Computed values

Pca2₁ ZrO<sub>2</sub> with 25% Sn on the cation sites, stress-free, one quasi-random Zr24Sn8O64 cell, single domain, axis 1 the long one and 3 along the polarization as counted from fluorite | DFT-LDA (remark: not checked against measurements) | elastic stiffness C<sub>11</sub> 265 GPa | elastic stiffness C<sub>22</sub> 366 GPa | elastic stiffness C<sub>33</sub> 346 GPa | elastic stiffness C<sub>23</sub> 112 GPa | elastic stiffness C<sub>13</sub> 57 GPa | elastic stiffness C<sub>12</sub> 108 GPa
orthorhombic (oIII, Pca2_1) HfO<sub>2</sub> with 1.56% of its oxygen sites left vacant without charge compensation, (111) film at -2% biaxial strain, Hf32O63 cell, single domain, axis 1 the long one and 3 along the polarization as counted from fluorite | DFT (PBEsol) (remark: not checked against measurements) | elastic stiffness C<sub>11</sub> 435 GPa | elastic stiffness C<sub>22</sub> 407 GPa | elastic stiffness C<sub>33</sub> 376 GPa | elastic stiffness C<sub>23</sub> 139 GPa | elastic stiffness C<sub>13</sub> 141 GPa | elastic stiffness C<sub>12</sub> 185 GPa